Computed values

| formula | case | functional | remark | net Cu GPC at 200 °C [atoms/nm²] |
|---|---|---|---|---|
| Cu deposition on the (111) face of Cu via thermal ALD half-cycles of Cu(acac)2 and H2 | doses: 10 Pa for 2 s then 100 Pa for 10 s, with 5 s purges, acac: acetylacetonate | a mean-field microkinetic model on optB88-vdW//rev-vdW-DF2 (worse than guessing on published processes) | this model missed its lab check; the precursor already loosens a ligand as it lands; the model has no sink for the precursor's carbon, so any that stays limits growth; no growth of Cu; that may be false, as this functional puts deposition too far uphill; a gap in growth may be false, as a full layer can jam in the model | 0.0059 |